DFT results

Fe-Pt compound FePt4 (R-3m, no. 166) by r2SCAN → Fe 3d orbital occupancy per atom 6.5, EF-referenced center of mass of the occupied Fe 3d partial DOS -3.45 eV, Pt 5d orbital occupancy per atom 9.0, EF-referenced center of mass of the occupied Pt 5d partial DOS -3.48 eV
GdMg2MnH8 (gadolinium magnesium manganese hydride) (P-3m1, no. 164) by r2SCAN → H 1s orbital occupancy per atom 1.3, barycentre of the filled part of the H 1s band referenced to the valence band edge Ev -4.49 eV
In2CrVO6 (R3) by r2SCAN+U → In 5s orbital occupancy per atom 0.6, barycentre of the filled part of the In 5s band referenced to the valence band edge Ev -6.32 eV, In 5p orbital occupancy per atom 0.7, barycentre of the filled part of the In 5p band referenced to the valence band edge Ev -4.82 eV, Cr 3d orbital occupancy per atom 4.1, barycentre of the filled part of the Cr 3d band referenced to the valence band edge Ev -2.86 eV
KTl2HoCl6 (potassium thallium holmium chloride) (R-3, no. 148) by r2SCAN+rVV10 → Cl 3p orbital occupancy per atom 5.5, barycentre of the filled part of the Cl 3p band referenced to the valence band edge Ev -1.43 eV
YScAs (I4/mmm) by r2SCAN → As 4p orbital occupancy per atom 4.0, EF-referenced center of mass of the occupied As 4p partial DOS -3.60 eV
YPS (Pnma, no. 62) by r2SCAN → Y 4d orbital occupancy per atom 1.9, P 3p orbital occupancy per atom 3.5, S 3p orbital occupancy per atom 4.7, barycentre of the filled part of the S 3p band referenced to the valence band edge Ev -2.86 eV
Sm-Rh-Bi compound SmRhBi (Pnma, no. 62) by r2SCAN → Sm 5d orbital occupancy per atom 2.1, EF-referenced center of mass of the occupied Sm 5d partial DOS -2.29 eV, Rh 4d orbital occupancy per atom 8.5, EF-referenced center of mass of the occupied Rh 4d partial DOS -2.12 eV, Bi 6s orbital occupancy per atom 1.6, EF-referenced center of mass of the occupied Bi 6s partial DOS -11.46 eV
YRuRhSn (F-43m) by r2SCAN → Sn 5s orbital occupancy per atom 1.2, EF-referenced center of mass of the occupied Sn 5s partial DOS -8.51 eV, Sn 5p orbital occupancy per atom 2.6, EF-referenced center of mass of the occupied Sn 5p partial DOS -3.84 eV
Ni2PtSi4 (nickel platinum silicide) (R-3m, no. 166) by r2SCAN → Ni 3d orbital occupancy per atom 8.9, EF-referenced center of mass of the occupied Ni 3d partial DOS -3.24 eV, Pt 5d orbital occupancy per atom 9.0, EF-referenced center of mass of the occupied Pt 5d partial DOS -4.26 eV, Si 3p orbital occupancy per atom 2.8, EF-referenced center of mass of the occupied Si 3p partial DOS -4.65 eV
CuGe13Si17P (Pm) by r2SCAN → Si 3p orbital occupancy per atom 2.7, EF-referenced center of mass of the occupied Si 3p partial DOS -4.27 eV, P 3p orbital occupancy per atom 3.9, EF-referenced center of mass of the occupied P 3p partial DOS -3.71 eV
Y3InO (yttrium indium oxide) (P6_3/mmc, no. 194) by r2SCAN → O 2p orbital occupancy per atom 4.9, EF-referenced center of mass of the occupied O 2p partial DOS -6.27 eV
CuHg2GaSe4 (copper mercury gallium selenide) (I-42m, no. 121) by r2SCAN+rVV10 → Ga 4p orbital occupancy per atom 1.7, Se 4p orbital occupancy per atom 4.8, EF-referenced center of mass of the occupied Se 4p partial DOS -3.28 eV